Simulation summary

[transition-state theory on r²SCAN+rVV10] otherwise uncovered (2×1) Si(001) with SB steps in the rebonded configuration, reaction CH3* + H* → CH4(g) (recombinative desorption) at two neighbouring rebonded atoms at a step's foot (Si-CH3 and Si-H), 4.73 nm² supercell (remark: this method missed its lab check on barriers; a structure isn't fully relaxed; its electronic state is in doubt; the steps were kept buckled, though a level form with spins is lower in some methods): log10(k/s⁻¹) at 400 °C = -7.5, log10(k/s⁻¹) at 600 °C = -2.7, log10(k/s⁻¹) at 800 °C = 0.3, log10(k/s⁻¹) at 1000 °C = 2.4
[transition-state theory on rev-vdW-DF2//r²SCAN+rVV10] α-cristobalite SiO₂(101) surface with 4.9 single silanol groups/nm², reaction O-H* + TiBr4 → O-TiBr3* + HBr (first ligand exchange), cell area 1.63 nm² (remark: r2SCAN+rVV10 missed its lab check on barriers): log10 of the rate constant (s⁻¹) for reaction from the adsorbed state at 300 °C = 7.8, log10 of the rate constant (s⁻¹) for reaction from the adsorbed state at 400 °C = 8.4
[transition-state theory on rev-vdW-DF2//r²SCAN+rVV10] otherwise H-covered Si0.5Ge0.5(001)-2×1, strained to the lattice of Si (−2.0%), reaction SiH2Cl2(g) → SiH2Cl* + Cl* (dissociative adsorption) at the two atoms of one dimer (bare Ge and bare Ge), 2.36 nm² cell (remark: r2SCAN+rVV10 missed its lab check on barriers; one random arrangement of the alloy): log10 of the rate constant in s⁻¹ from the adsorbed state at 800 °C = 9.4, log10 of the rate constant in s⁻¹ from the adsorbed state at 1000 °C = 9.8